First-principles data

According to PBEsol+D3(BJ), 2H-Ag (applied [112̄0]–[0001] shear of +2.25%) has an electronic density of states near the Fermi level (within about 0.2 eV) of 0.275 states/eV per atom, an average Fermi velocity of 13.27 10⁵ m/s, a ΔE vs. the undeformed cell of 0.459 meV atom⁻¹ and a shearing stress of 0.669 GPa. According to DFT-PBEsol, W₃Fe₅ [P4/mmm] (at p = 4.5 GPa) has a volume of 12.4 Å³ per atom.